Relaxed structures from a DFT study of the gas-phase protolysis Ir(EtCp)(CO)2 + HCOOH → Ir(HCOO)(CO)2 + EtCpH; EtCpH: 1-ethylcyclopentadiene

They can include metastable forms and fragments. Learned potentials proposed many of the starting structures.

The reactants' complex (10 C, 11 H, 1 Ir and 4 O atoms, singlet), relaxed in ωB97X-D3(BJ):
26
pbc="F F F"
Ir 1.364 -0.056 -0.705
C -1.461 1.906 0.789
H -2.467 2.274 1.043
H -1.403 1.801 -0.305
H -0.739 2.681 1.093
C -1.185 0.571 1.48
H -1.906 -0.189 1.146
H -1.332 0.682 2.569
C 0.202 0.026 1.265
C 1.445 0.76 1.371
H 1.53 1.825 1.586
C 2.543 -0.148 1.245
H 3.6 0.1 1.316
C 1.984 -1.427 0.952
H 2.547 -2.343 0.775
C 0.545 -1.326 0.997
H -0.17 -2.131 0.833
C 1.146 1.47 -1.75
O 1.014 2.427 -2.371
C 1.709 -1.056 -2.24
O 1.928 -1.689 -3.172
O -2.258 -2.128 -0.57
C -2.523 -1.467 -1.543
H -3.472 -1.56 -2.109
O -1.75 -0.533 -2.091
H -0.888 -0.47 -1.604
